1. aqueous reaction Si(OH)3-NHSi(NH2)3 + HF + H3O⁺ (Si–N cleavage, silicon nitride cluster model), associative route in 1 M pre-associated etchant with 3 extra explicit solvent waters: ωB97M-V/SMD//B3LYP-D4 (remark: this method missed its lab check) Gibbs free energy of association of the separated reactants into the reactant complex at 25 °C -44.0 kJ/mol, activation free energy from the separated reactants to the first transition state (Si–F bond formation) at 25 °C -26.3 kJ/mol, Gibbs energy change from the separated reactants to the first intermediate (adduct) at 25 °C -36.1 kJ/mol, ΔG of TS2 vs. separated reactants (H transfer, 25 °C) -9.1 kJ/mol, Gibbs energy ΔG of the 2nd intermediate (addition complex) relative to the infinitely separated reactants at 25 °C -66.7 kJ/mol, Gibbs energy ΔG of the Si–N bond-breaking transition state TS3 at 25 °C referenced to infinitely separated reactants -56.8 kJ/mol
2. SiH2(GeH3)-H cluster modelling SiGe, with its Si-H bond oxidized by H2O2 + NH3 in aqueous solution, multi-step oxidation pathway, 3 extra explicit waters, 1 mol L⁻¹ pre-associated etchant: ωB97M-V/C-PCM//B3LYP-D4 (remark: this method missed its lab check) Gibbs free energy of association of the separated reactants into the reactant complex at 25 °C 36.3 kJ/mol, activation free energy from the separated reactants to the first transition state (Si–O bond formation) at 25 °C 63.6 kJ/mol, ΔG_IM relative to the sum of the isolated reactants (adduct intermediate, T = 25 °C) 59.4 kJ/mol, relative Gibbs energy of TS2 at 25 °C (forming H–O, breaking Si–H and O–O, separated reactants = 0) 114.7 kJ/mol, ΔG of the product complex vs. separated reactants (25 °C) -387.7 kJ/mol